Computed values

| formula | space group | case | method | remark | defect formation energy [eV] |
|---|---|---|---|---|---|
| tetragonal Hf<sub>12</sub>Al<sub>3</sub>Sn | P4/mmm | neutral missing Hf atom (site 4 of 5), vs. pure elements, 32 atoms/cell | r²SCAN | - | 2.44 |
| Ca2Ni2GaC | Immm | neutral Ga-on-Ca antisite, 24-atom cell, from the pure elements | PET-OMAD-S (machine-learned potential) | - | 1.76 |
| BaAu2O2 | I41/amd | neutral Ba interstitial, 30-atom cell, from the pure elements | HSE06 | doubtful: two programs disagree under PBEsol | -0.20 |
| trigonal HfZrSe<sub>2</sub>Te<sub>2</sub> | P3m1 | neutral missing Hf atom (next to 6 Te), vs. pure elements, 48 atoms/cell | rev-vdW-DF2 | doubtful: it includes the strain energy of another functional's geometry | 4.27 |
| InGa6P4As3 | Cm | neutral P vacancy (site 2 of 4), 42-atom cell, from the pure elements | PBEsol | - | 3.35 |
| cubic Ra<sub>2</sub>CaPtO<sub>6</sub> | Fm-3m | neutral O self-interstitial, vs. pure elements, 40 atoms/cell | HSE06 | doubtful: it includes the strain energy of another functional's geometry | 2.68 |
| AuCu5Sn4 | P1 | neutral Sn vacancy (site 2 of 4), 30-atom cell, from the pure elements | LDA | doubtful: it includes the strain energy of another functional's geometry | 0.59 |
| Ca5Ga2Al | Fmmm | neutral Ca vacancy (14-fold site), 32-atom cell, from the pure elements | PBEsol | - | 1.63 |